According to Boltzmann equation in r2SCAN, with Al's mass set to 69.7, tetragonal ZnAl₂SnP₄ (I4̄2m) (temperature: 300, grain: 20, mass of: Al, mass: 69.7) has an off-diagonal share of the phonon thermal conductivity at room temperature from r2SCAN Boltzmann transport with one atomic species assigned a different mass of 0.17 %, a 4-phonon to total scattering rate ratio τ_4ph⁻¹/τ_tot⁻¹ for heat-carrying modes with one element's mass rescaled (phonon BTE, r2SCAN, 300 K) of 12.3 %, a phonon MFP at 50% κL accumulation at room temperature from the r2SCAN BTE with the atomic mass of one element modified of 517.5 nm, a lattice thermal conductivity along the a axis at room temperature from the Boltzmann transport equation in r2SCAN with the atomic mass of one element changed of 48.79 W/m-K, a κl,b (300 K, BTE, r2SCAN, mass substitution on one element) of 48.79 W/m-K and a κph ∥ c (300 K, phonon BTE, DFT-r2SCAN, modified mass for one element) of 44.87 W/m-K. According to Boltzmann equation in r2SCAN, with Lu's mass set to 88.9, BaLu2O4 (Pnma) (temperature: 300, mass of: Lu, mass: 88.9) has an off-diagonal share of the phonon thermal conductivity at room temperature from r2SCAN Boltzmann transport with one atomic species assigned a different mass of 6.42 %, a 4-phonon to total scattering rate ratio τ_4ph⁻¹/τ_tot⁻¹ for heat-carrying modes with one element's mass rescaled (phonon BTE, r2SCAN, 300 K) of 4.3 %, a phonon MFP at 50% κL accumulation at room temperature from the r2SCAN BTE with the atomic mass of one element modified of 39.8 nm, a lattice thermal conductivity along the a axis at room temperature from the Boltzmann transport equation in r2SCAN with the atomic mass of one element changed of 4.70 W/m-K, a κl,b (300 K, BTE, r2SCAN, mass substitution on one element) of 10.14 W/m-K and a κph ∥ c (300 K, phonon BTE, DFT-r2SCAN, modified mass for one element) of 4.05 W/m-K. According to Boltzmann equation in r2SCAN, with Si's mass set to 119, full-Heusler Fe₂TiSi (temperature: 300, mass of: Si, mass: 119.0) has an off-diagonal share of the phonon thermal conductivity at room temperature from r2SCAN Boltzmann transport with one atomic species assigned a different mass of 0.00 %, a 4-phonon to total scattering rate ratio τ_4ph⁻¹/τ_tot⁻¹ for heat-carrying modes with one element's mass rescaled (phonon BTE, r2SCAN, 300 K) of 4.0 %, a phonon MFP at 50% κL accumulation at room temperature from the r2SCAN BTE with the atomic mass of one element modified of 48.6 nm, a lattice thermal conductivity along the a axis at room temperature from the Boltzmann transport equation in r2SCAN with the atomic mass of one element changed of 32.11 W/m-K, a κl,b (300 K, BTE, r2SCAN, mass substitution on one element) of 32.11 W/m-K and a κph ∥ c (300 K, phonon BTE, DFT-r2SCAN, modified mass for one element) of 32.11 W/m-K. According to Boltzmann equation in r2SCAN, with Hg's mass set to 65, tetragonal CuHg₂AlS₄ (I4̄) (temperature: 300, mass of: Hg, mass: 65.0) has an off-diagonal share of the phonon thermal conductivity at room temperature from r2SCAN Boltzmann transport with one atomic species assigned a different mass of 9.79 %, a 4-phonon to total scattering rate ratio τ_4ph⁻¹/τ_tot⁻¹ for heat-carrying modes with one element's mass rescaled (phonon BTE, r2SCAN, 300 K) of 31.2 %, a phonon MFP at 50% κL accumulation at room temperature from the r2SCAN BTE with the atomic mass of one element modified of 72.5 nm, a lattice thermal conductivity along the a axis at room temperature from the Boltzmann transport equation in r2SCAN with the atomic mass of one element changed of 1.64 W/m-K, a κl,b (300 K, BTE, r2SCAN, mass substitution on one element) of 1.64 W/m-K and a κph ∥ c (300 K, phonon BTE, DFT-r2SCAN, modified mass for one element) of 1.87 W/m-K. According to Boltzmann equation in r2SCAN, with Mg's mass set to 65.4, ilmenite-type MgGeO3 (R-3) (temperature: 300, grain: 20, mass of: Mg, mass: 65.4) has an off-diagonal share of the phonon thermal conductivity at room temperature from r2SCAN Boltzmann transport with one atomic species assigned a different mass of 2.00 %, a 4-phonon to total scattering rate ratio τ_4ph⁻¹/τ_tot⁻¹ for heat-carrying modes with one element's mass rescaled (phonon BTE, r2SCAN, 300 K) of 4.0 %, a phonon MFP at 50% κL accumulation at room temperature from the r2SCAN BTE with the atomic mass of one element modified of 68.8 nm, a lattice thermal conductivity along the a axis at room temperature from the Boltzmann transport equation in r2SCAN with the atomic mass of one element changed of 16.00 W/m-K, a κl,b (300 K, BTE, r2SCAN, mass substitution on one element) of 16.00 W/m-K and a κph ∥ c (300 K, phonon BTE, DFT-r2SCAN, modified mass for one element) of 13.87 W/m-K. At the Boltzmann equation in r2SCAN, with In's mass set to 27 level, h-YInO₃ (temperature: 300, mass of: In, mass: 27.0) shows an off-diagonal share of the phonon thermal conductivity at room temperature from r2SCAN Boltzmann transport with one atomic species assigned a different mass of 6.30 %, a 4-phonon to total scattering rate ratio τ_4ph⁻¹/τ_tot⁻¹ for heat-carrying modes with one element's mass rescaled (phonon BTE, r2SCAN, 300 K) of 3.0 %, a phonon MFP at 50% κL accumulation at room temperature from the r2SCAN BTE with the atomic mass of one element modified of 70.6 nm, a lattice thermal conductivity along the a axis at room temperature from the Boltzmann transport equation in r2SCAN with the atomic mass of one element changed of 11.41 W/m-K, a κl,b (300 K, BTE, r2SCAN, mass substitution on one element) of 11.41 W/m-K and a κph ∥ c (300 K, phonon BTE, DFT-r2SCAN, modified mass for one element) of 11.89 W/m-K. According to Boltzmann equation in r2SCAN, with Cs's mass set to 23, tetragonal CsLiZnS₂ (I4̄m2) (temperature: 300, mass of: Cs, mass: 23.0) has an off-diagonal share of the phonon thermal conductivity at room temperature from r2SCAN Boltzmann transport with one atomic species assigned a different mass of 2.37 %, a 4-phonon to total scattering rate ratio τ_4ph⁻¹/τ_tot⁻¹ for heat-carrying modes with one element's mass rescaled (phonon BTE, r2SCAN, 300 K) of 10.7 %, a phonon MFP at 50% κL accumulation at room temperature from the r2SCAN BTE with the atomic mass of one element modified of 16.5 nm, a lattice thermal conductivity along the a axis at room temperature from the Boltzmann transport equation in r2SCAN with the atomic mass of one element changed of 5.31 W/m-K, a κl,b (300 K, BTE, r2SCAN, mass substitution on one element) of 5.31 W/m-K and a κph ∥ c (300 K, phonon BTE, DFT-r2SCAN, modified mass for one element) of 1.50 W/m-K. According to Boltzmann equation in r2SCAN, with Hg's mass set to 66.6, tetragonal CuHg₂GaS₄ (I4̄2m) (temperature: 300, mass of: Hg, mass: 66.6) has an off-diagonal share of the phonon thermal conductivity at room temperature from r2SCAN Boltzmann transport with one atomic species assigned a different mass of 13.31 %, a 4-phonon to total scattering rate ratio τ_4ph⁻¹/τ_tot⁻¹ for heat-carrying modes with one element's mass rescaled (phonon BTE, r2SCAN, 300 K) of 42.0 %, a phonon MFP at 50% κL accumulation at room temperature from the r2SCAN BTE with the atomic mass of one element modified of 19.0 nm, a lattice thermal conductivity along the a axis at room temperature from the Boltzmann transport equation in r2SCAN with the atomic mass of one element changed of 1.60 W/m-K, a κl,b (300 K, BTE, r2SCAN, mass substitution on one element) of 1.60 W/m-K and a κph ∥ c (300 K, phonon BTE, DFT-r2SCAN, modified mass for one element) of 1.17 W/m-K.